Crystal  Space group  Case  Functional  Result
NbV3O10  P21  -  r2SCAN+U  formation energy from the elements -2.47 eV/atom
rock-salt LuS  Fm-3m  -  r2SCAN  r2SCAN square-wire resistivity ρ (w = 8 nm, T = 300 K) 33.4 micro-ohm cm
PF3 (trifluorophosphine)  No. 160  -  HSE06+D3  net spin moment 0.00 μ_B/atom
TaSe3 (tantalum triselenide)  No. 11  -  r2SCAN  middle principal plasma frequency normalised by the highest 0.34; total solar absorptance of a smooth, flat surface 60 %; luminous transmittance in daylight (10 nm film) 44 %; plasmonic quality factor −ε1/ε2 at 633 nm 0.07; spectral reflectance at 633 nm 45 %; variation of reflectance R with polarisation at 633 nm 48 points
CuHgCdInTe4  No. 82  temperature: 300  Boltzmann equation in r2SCAN  r2SCAN BTE lattice thermal conductivity at 300 K, averaged over x, y and z 1.86 W/(m K); lattice contribution to the thermal conductivity along the least conducting axis at 300 K, calculated by solving the BTE with the r²SCAN functional 1.59 W/(m K); κL,max/κL,min at 300 K (r2SCAN, BTE) 1.25; average phonon linewidth-to-frequency ratio at 300 K from the Boltzmann transport equation with r2SCAN 3.05 %; coherence fraction κC/(κP + κC) at 300 K from r2SCAN BTE calculations 4.27 %
Sc2Ru3In  No. 164  -  r2SCAN  bulk modulus 163 GPa
IrSiS  No. 14  -  HSE06  calculated minimum direct energy gap 1.62 eV; calculated electronic band gap Eg with SOC included 0.54 eV; mass density 9.03 g/cm3; E_hull (compound itself excluded from the hull) 80 meV/atom
FeB2O4  No. 82  -  r2SCAN+U  formation energy from the elements -2.30 eV/atom